compound & symmetry & functional & remark & top optical phonon [cm⁻¹] \\
\hline
InMgTlI2Br4 & C2 & DFT (PBEsol) & without LO-TO splitting & 237 \\